DFT results

Within LDA, ordered Hf<sub>0.75</sub>Ti<sub>0.25</sub>Se<sub>1.25</sub>Te<sub>0.75</sub> [P3m1, no. 156] is found to have a density of states within about 0.4 eV of the Fermi energy of 0.300 states/eV per atom.
Within HISS, a zirconium-for-calcium substitution in Ca<sub>2</sub>PtAu [Fm-3m, no. 225] (substitution level 1/16) is found to have a density of states within about 0.4 eV of the Fermi energy of 0.406 states/eV per atom.
ordered PdIn<sub>0.75</sub>Al<sub>0.25</sub> [P4/mmm, no. 123] was studied in r2SCAN (remark: doubtful), where its density of states within about 0.4 eV of the Fermi energy equals 0.289 states/eV per atom.
Within HSE06, Zn substituting for Cu in Pd6CuAs [C2/m] (1 in 4) is found to have a density of states within about 0.4 eV of the Fermi energy of 0.381 states/eV per atom.
A calcium-for-strontium substitution (site 1 of 2) in ordered Sr<sub>4</sub>As<sub>0.5</sub>P<sub>2.5</sub> [I-4, no. 82] (doped with 12.5% calcium) was studied in HSE03, where its density of states within about 0.4 eV of the Fermi energy equals 0.757 states/eV per atom.
A boron-for-carbon substitution (site 3 of 4) in Hf<sub>2</sub>TiC<sub>3</sub> [P-3m1, no. 164] (substitution level 1/24) was studied in r2SCAN, where its density of states within about 0.4 eV of the Fermi energy equals 0.150 states/eV per atom.
A neutral vacancy on the tantalum sublattice in MgTa<sub>2</sub>Pd<sub>9</sub> [P4/mmm, no. 123] (24 atoms/cell) was studied in HSE12s, where its density of states within about 0.4 eV of the Fermi energy equals 0.396 states/eV per atom.
FeCo<sub>11</sub>Ni<sub>3</sub>Cu<sub>3</sub> [P3, no. 143] (distant pair) was studied in vdW-DF2, where its density of states within about 0.4 eV of the Fermi energy equals 0.932 states/eV per atom, its degree of spin polarisation around E<sub>F</sub> equals -62.50 %, its net spin magnetisation per cell equals 44.17 μ_B and its maximum local spin moment equals 2.509 μ_B.
Y<sub>5</sub>ScPt<sub>6</sub> [C2/m, no. 12] was studied in r2SCAN, where its density of states within about 0.4 eV of the Fermi energy equals 0.539 states/eV per atom.
A tin-for-antimony substitution (4-fold site) in ordered SrPd<sub>2</sub>P<sub>0.5</sub>Sb<sub>1.5</sub> [P-4m2, no. 115] (substitution level 1/12) was studied in HSE06, where its density of states within about 0.4 eV of the Fermi energy equals 0.407 states/eV per atom.
Within r²SCAN+SOC, LaPt<sub>2</sub>AlSi [P4/nmm, no. 129] is found to have a density of states within about 0.4 eV of the Fermi energy of 0.612 states/eV per atom.
Within TM, Sc9Ga3O2 [P-3m1] is found to have a density of states within about 0.4 eV of the Fermi energy of 0.852 states/eV per atom.
Within v2-sregTM, U<sub>3</sub>Cu<sub>4</sub>Ge<sub>4</sub> [C2/m, no. 12] is found to have a density of states within about 0.4 eV of the Fermi energy of 0.975 states/eV per atom, a degree of spin polarisation around E<sub>F</sub> of 70.47 % and a maximum local spin moment of 2.291 μ_B.
Within PBEsol, V<sub>7</sub>Ir [I4/mmm, no. 139] is found to have a density of states within about 0.4 eV of the Fermi energy of 0.959 states/eV per atom.
Sc<sub>2</sub>Zn<sub>3</sub>Si [Fmmm, no. 69] was studied in PBEsol, where its density of states within about 0.4 eV of the Fermi energy equals 0.545 states/eV per atom.
A neutral silver interstitial in Ag<sub>5</sub>Cu [P4/mmm, no. 123] (24 atoms/cell) was studied in HSE06, where its density of states within about 0.4 eV of the Fermi energy equals 0.219 states/eV per atom.
A neutral Si-on-Mn antisite in LaYMn4Si4 [P4/mmm] (30-atom cell) was studied in r2SCAN, where its density of states within about 0.4 eV of the Fermi energy equals 0.537 states/eV per atom, its degree of spin polarisation around E<sub>F</sub> equals -23.41 %, its net spin magnetisation per cell equals 25.18 μ_B and its maximum local spin moment equals 3.059 μ_B.
MoCrAsP<sub>3</sub> [Cm, no. 8] was studied in r2SCAN, where its density of states within about 0.4 eV of the Fermi energy equals 0.353 states/eV per atom and its mixing energy relative to MoCrAs<sub>4</sub> and MoCrP<sub>4</sub> in the Cm structure equals 33.27 meV/atom.
Within PBEsol, CoSn<sub>4</sub> [Ccce, no. 68] (remark: doubtful) is found to have a density of states within about 0.4 eV of the Fermi energy of 0.449 states/eV per atom.
Within LDA, BaBi<sub>4</sub>O<sub>6</sub>Br<sub>2</sub> [I4/mmm, no. 139] (remark: doubtful) is found to have a density of states within about 0.4 eV of the Fermi energy of 0.184 states/eV per atom.
A hafnium-for-zirconium substitution in Zr<sub>3</sub>Au<sub>3</sub>Cu<sub>2</sub> [P-62m, no. 189] (substitution level 1/9) was studied in SG4, where its density of states within about 0.4 eV of the Fermi energy equals 0.894 states/eV per atom.
Pd substituting for Au in L12 AuCu3 [Pm-3m] (1 in 8) was studied in PBEsol, where its density of states within about 0.4 eV of the Fermi energy equals 0.281 states/eV per atom.
Within r²SCAN+SOC, Ta substituting for Hf in Hf3Si [Pm-3n] (1 in 24) is found to have a density of states within about 0.4 eV of the Fermi energy of 1.014 states/eV per atom.
Ni substituting for Fe in FeMnAl2 [P4/mmm] (1 in 8) was studied in PBEsol, where its density of states within about 0.4 eV of the Fermi energy equals 0.828 states/eV per atom, its degree of spin polarisation around E<sub>F</sub> equals -36.19 %, its net spin magnetisation per cell equals 17.95 μ_B and its maximum local spin moment equals 2.221 μ_B.